DFT results

Task: estimate the optB88-vdW//rev-vdW-DF2 result for atomic H adsorbed on Ir(111) precovered with 2.5 Me-amd per nm² (1.61 nm² cell, Me-amd: N,N'-dimethylacetamidinate) (remark: the same calculation in rev-vdW-DF2 missed its lab check on clean surfaces).
Answer: ΔE<sub>f</sub> (vs. H<sub>2</sub>(g)) -0.46 eV

Task: estimate the optB88-vdW//rev-vdW-DF2 result for CH<sub>2</sub>OH/Rh(211) (methylcyclopentadienyl precoverage 1.7 nm⁻²) (1.78 nm² cell) (remark: the same calculation in rev-vdW-DF2 missed its lab check on clean surfaces; the layer has a lower arrangement that the search missed).
Answer: ΔE<sub>f</sub> (vs. CH<sub>4</sub>(g), H<sub>2</sub>O(g), H<sub>2</sub>(g)) 0.60 eV